Computed values

amorphous In-Ga oxide (In:Ga = 2:1), O atom (bonded to 2 In and 1 Ga; 3.58 Å from the defect) at an O vacancy (charge 0; the missing O was bonded to 1 In and 2 Ga; nearest metals In at 1.8 Å, Ga at 1.8 Å, Ga at 2.7 Å, Ga at 3.0 Å and In at 3.6 Å) by HSE06 on r²SCAN geometries (remark: such values missed their lab check; a learned potential made the glass; the structure isn't a minimum in HSE06; it may ionize in a larger cell; the sign means little, as η is near 1) → ¹⁷O quadrupole coupling constant (C_Q) 5.21 MHz